At the hybrid DFT (HSE06) level, Lu8O8H7F (space group No. 160) shows a lattice constant a of 7.384 Å, a c of 18.20 Å, a ρ_calc of 9.009 g/cc, a mean distance to the closest neighbouring atom of 2.210 Å, a shortest bond length from H to its first coordination sphere of 2.245 Å and a longest center-to-vertex distance in the H coordination polyhedron of 2.643 Å. According to hybrid DFT (HSE06), Rb2GeCl4 (space group No. 12) has a calculated energy band gap of 3.63 eV. According to SCAN+rVV10, SrCdYTaO6 (space group F-43m) (on the lattice of SrMgYTaO6) has an average electron effective mass of 0.69 m0. At the SevenNet-0 (machine-learned potential) level, CaCuO2 (space group No. 11) (at p = 4 GPa) shows a cell volume per atom of 12.3 A^3/atom. According to DFT (r2SCAN), La6CoSn2 (space group No. 189) (+1.5% biaxial strain in (0001), no Poisson relaxation) has a calculated energy band gap of 0.00 eV. According to r2SCAN+D3(BJ), Hf2TaS5Te (space group No. 156) ((0001) plane strained biaxially by -0.8%) has a cell volume per atom of 22.2 A^3/atom. According to DFT-PBEsol, TiMoCo3Pt3 (space group No. 115) (-2.25% biaxial strain in (001), no Poisson relaxation) has a density of electronic states g(E) within roughly 0.2 eV on either side of the Fermi level of 0.922 states/eV per atom, a near-EF spin polarization of -37.64 %, a maximum local spin moment of 1.260 Bohr magnetons and a mean in-plane stress σ∥ (positive = tensile) of -14.58 GPa. According to hybrid DFT (HSE06), In2S3 (space group Cc) has an average electron effective mass of 0.24 m0. According to DFT (r2SCAN), BaCuSO (space group No. 47) (uniaxially strained by -0.75% along [001]) has a longest center-to-vertex distance in the S coordination polyhedron of 2.187 Å. At the hybrid DFT (HSE06) level, LuNiC2 (space group P4/nmm) shows a cell volume per atom of 10.9 A^3/atom. According to DFT (LDA), ZrCu2Sn (space group No. 194) (remark: doubtful: it includes the strain energy of another functional's geometry) has an enthalpy of formation of -0.34 eV atom⁻¹. At the SCAN level, Rb2SCl4Br2 (space group No. 139) shows an average electron effective mass of 0.57 m0. According to DFT (r2SCAN), Nb2CoAl4 (space group No. 8) (AFM, alternating (110) planes) has a density of electronic states g(E) within roughly 0.4 eV on either side of the Fermi level of 0.368 states/eV per atom, a maximum local spin moment of 1.577 Bohr magnetons and a total energy with respect to the ferromagnetically initialised solution of -22.61 meV per Co atom. At the hybrid DFT (HSE06) level, Mg3MoN3 (space group No. 63) ((001) plane strained biaxially by +0.8%) shows a calculated energy band gap of 0.00 eV. At the TM level, Ga4PAsSb2 (space group No. 38) (remark: doubtful: the cell isn't fully relaxed) shows a cell volume per atom of 24.6 A^3/atom. At the PET-OMat-S (machine-learned potential) level, cobalt cyanamide (space group No. 194) shows a cell volume per atom of 9.1 A^3/atom.